Computed values

Compound & Space group & Case & Theory & Remark & Result \\
\hline
monoclinic HfO$_{2}$ & P2$_{1}$/c & Ir incorporated on the Hf sublattice, overall spin moment 0 μB when the defect charge is +1, 1 μB when it is 0 & HISS & the spin is unsure; a lower electronic state was found; such values missed their lab check & relaxation energy (charge +1, from the geometry of charge 0) 1.52 eV; Huang Rhys factor (charge +1, from the geometry of charge 0) 35; effective phonon energy (charge +1, along the +1/0 configuration coordinate) 39 meV; relaxation energy (charge 0, from the geometry of charge +1) 1.64 eV; Huang Rhys factor (charge 0, from the geometry of charge +1) 62; effective phonon energy (charge 0, along the +1/0 configuration coordinate) 23 meV \\
decomposition of adsorbed RuO$_{3}$(OH) to adsorbed RuO$_{3}$ and adsorbed OH on the Ru(10$\bar{1}$5) surface & - & - & rev-vdW-DF2 & this method puts whole depositions too far uphill & reaction energy (each species adsorbed separately) -0.67 eV \\
SiO2 on Si0.75Ge0.25(001) strained to Si & - & Si dangling bond (backed by two Si and one Ge, a model of the Pb1 centre) near the interface, 1.0 Å into the Si0.75Ge0.25 from interface 1, total charge 0, reaction: Si• + HCl → Si-Cl + H & r²SCAN+rVV10 & one path at one site in one model; a route with other bond changes is lower; not checked against measurements & energy of the transition state relative to the neutral dangling bond alone and HCl in the gas 1.30 eV \\
H-covered 3C-SiC(001)-2×1 & - & reaction CH3(g) + H* → CH4(g) (abstraction by a radical) at a surface Si atom, surface cell area 1.52 nm² & transition-state theory on r²SCAN+rVV10 & this method missed its lab check on barriers & log10 of the rate of crossing the barrier in s⁻¹ (from the gas at 1 Torr, per free site, 1100 °C) 3.8; log10 of the rate of crossing the barrier in s⁻¹ (from the gas at 1 Torr, per free site, 1350 °C) 4.0; log10 of the rate of crossing the barrier in s⁻¹ (from the gas at 1 Torr, per free site, 1600 °C) 4.1 \\
MAX-phase V$_{2}$GaC & - & cell and coordinates from the r²SCAN meta-GGA & HSE06 + Boltzmann transport with a constant mean free path & the same calculation in r2SCAN missed its lab check & apparent carrier density from the size of the mean Hall coefficient at 295 K 7.05 ×10²² cm⁻³; Hall mobility at 295 K per nm of mean free path 0.734 cm²/(V s) \\
(Zn, Ti)-codoped w-AlN with Zn on 8.33% and Ti on 8.33% of cation sites & - & (0001) film, -1% epitaxial strain, one Al$_{40}$Zn$_{4}$Ti$_{4}$N$_{48}$ SQS supercell & r²SCAN & not checked against measurements & lattice constant a 3.110 Å; lattice constant c 5.030 Å \\
2×1-reconstructed Si(001) with rebonded SB steps, otherwise H-terminated & - & reaction GeH4(g) → GeH3* + H* (dissociative adsorption) at two neighbouring rebonded atoms at a step's foot (bare Si and bare Si), surface cell area 4.73 nm² & rev-vdW-DF2//r²SCAN+rVV10 & r2SCAN+rVV10 missed its lab check on barriers & activation barrier (from the adsorbed state) 0.09 eV; transition-state energy (relative to the separated reactants) -0.28 eV; overall barrier (largest rise from any state to a later one) 0.09 eV \\
hexagonal AlN & P6$_{3}$mc & recoil event initiated on the nitrogen sublattice, wurtzite-type, 192-atom supercell at 0 K, one trajectory, recoil atom 4-fold coordinated by Al, launched with 20.6 eV along [-1 0.57 0.43 0.55], 33° from head-on with a bonding partner, Al atom 1.6 Å along the launch line and 1.0 Å off it & r²SCAN molecular dynamics & - & number of vacant Al sites left 0.00; number of vacant N sites left 1; number of atoms left out of place (interstitial, shifted or on another element's site) 2; number of atoms that took a like atom's site 0.00; final distance of the struck atom from its site 4.4 Å \\